Q: What does r²SCAN give for a Ga atom (bonded to 5 O at 1.86 to 2.03 Å) in amorphous form of Ga2O3 (pristine, quenched model 4) (remark: such values missed their lab check; a learned potential made the glass)?
A: The ⁷¹Ga QCC (C_Q) is 11.5 MHz and the electric field gradient asymmetry parameter is 0.87.

Task: estimate the r2SCAN+rVV10 result for Pca2₁ ZrO2 with 3.12% Ba on cation sites, compensated by vacancies on 1.56% of O sites (epitaxially strained to the (001) plane of the polar phase at -3% biaxial strain, in its own lowest-energy orientation, single Zr31BaO63 SQS).
Answer: crystal volume per cation-sublattice site 33.69 Å^3 and average in-plane stress (positive = tensile, negative = compressive) -4.4 GPa

Task: estimate the r2SCAN+rVV10 result for one Sn atom on free-standing nanoporous graphene with a F-terminated one-ring pore (6 C atoms removed, 6 rim atoms each bonded to one F) (as adsorbed) (remark: this method missed its lab check).
Answer: d⊥ from the sheet mid-plane 2.19 Å

Q: What does GGA-PBEsol give for Pt2Al3 (space group P-3m1, no. 164) (r2SCAN lattice parameters and atomic positions)?
A: The Sharvin conductance per unit area through the (0001) plane is 0.328 ×10¹⁵ S/m², the Sharvin conductance per unit area through the (10-10) plane is 0.485 ×10¹⁵ S/m², the Sharvin conductance per unit area through the (11-20) plane is 0.486 ×10¹⁵ S/m² and the Sharvin conductance per unit area through the (10-11) plane is 0.444 ×10¹⁵ S/m².